Computed values

## a free-standing (101) film of 5 cation layers cut from tetragonal (P42/nmc) HfO2, indexed on a 3.6 × 3.6 × 5.2 Å cell, with 3 HCl taken up on each face per 45 Å² cell
r2SCAN+rVV10 results
remark: not checked against measurements; it may have no barrier to the lower form; only metastable
ECoN in cation layer 1 from the surface (mean of both sides): 5.9
ECoN in cation layer 2 from the surface (mean of both sides): 6.3
ECoN in cation layer 3 from the surface (mean of both sides): 6.5

## free-standing (110) slab of monoclinic (P21/c) ZrO2 with 8 cation layers, 2×1 cell, bare
r2SCAN+rVV10 results
remark: not checked against measurements
ECoN in cation layer 1 from the surface (mean of both sides): 5.3
ECoN in cation layer 2 from the surface (mean of both sides): 6.5
ECoN in cation layer 3 from the surface (mean of both sides): 6.7
ECoN in cation layer 4 from the surface (mean of both sides): 6.7